Computed values

YH$_3$ (Fm$\bar{3}$m) (+2.4% biaxial strain in the (001) plane, other dimensions held) was studied in AM05 (remark: doubtful), where its D(E) averaged from about 0.2 eV below to about 0.2 eV above E$_F$ equals 0.092 states/eV per atom.

Within LDA, Ag is found to have a D(E) averaged from about 0.2 eV below to about 0.2 eV above E$_F$ of 0.263 states/eV per atom and a mean Fermi velocity ⟨v$_F$⟩ of 14.20 10⁵ m/s.

Within LDA, Mn$_2$CO (R$\bar{3}$m) is found to have a D(E) averaged from about 0.2 eV below to about 0.2 eV above E$_F$ of 0.517 states/eV per atom, a mean Fermi velocity ⟨v$_F$⟩ of 3.232 10⁵ m/s, a near-E$_F$ spin polarization of 1.73 % and a largest single-site spin moment (m$_{max}$) of 2.479 μB.

Within RPBE, LaMnFeGe2 (I-4m2) (remark: doubtful) is found to have a D(E) averaged from about 0.2 eV below to about 0.2 eV above E$_F$ of 0.514 states/eV per atom, a near-E$_F$ spin polarization of 27.99 % and a largest single-site spin moment (m$_{max}$) of 2.987 μB.